Simulation summary

Formula & Symmetry & Method & Remark & Computed band gap E$_g$ [eV] \\
\hline
InNiTm & P$\bar{6}$2m & DFT (r2SCAN) & 4f levels left out & 0.0 \\